First-principles data

Calculations on an As vacancy decorated with 2 H near the interface of Al2O3 on an Ga-terminated GaAs(001) substrate (1.7 Å into the GaAs from interface 1, its upper cation-terminated (001) face against Al2O3) with r2SCAN (remark: one site in one model; the defect moves or rebonds away from this site; includes a wider rearrangement of the stack; a lower state of another sort isn't counted; not checked against measurements) yield an E_b relative to 2 free H atoms (positive if bound), at fixed charge q = +1 of 5.21 eV, a binding energy relative to 2 free H atoms (positive if bound), Fermi level at the VBM of GaAs of 5.21 eV and a binding energy relative to 2 free H atoms (positive if bound), Fermi level at mid-gap of GaAs of 5.79 eV.
With HSE06, we obtain for O vacancy with 2 added H atoms near the amorphous HfO2/amorphous SiO2 interface (distance from interface 1 into the amorphous SiO2: 1.5 Å) (remark: one site in one model; not checked against measurements) an E_b relative to 2 free H atoms (positive if bound), at fixed charge q = +2 of 5.12 eV, an E_b relative to 2 free H atoms (positive if bound), at fixed charge q = +1 of 4.75 eV and an E_b relative to 2 free H atoms (positive if bound), E_F at midgap of a-HfO2 of 5.12 eV.
With HISS, we obtain for a V_N carrying 2 extra H atoms near the Al2O3/GaN(0001) heterointerface (N-face GaN(000-1)/Al2O3, interface no. 2, 0.9 Å on the GaN side) (remark: one site in one model; includes a wider rearrangement of the stack; the defect moves or rebonds away from this site; an unsure charge correction; not checked against measurements) an E_b relative to 2 free H atoms (positive if bound), at fixed charge q = +3 of 5.85 eV.